Computed values

At the rVV10 level, IrSn2 (Fm-3m) shows a cell parameter a of 6.506 Å. In the lab, it shows a = 6.34 Å (cF12).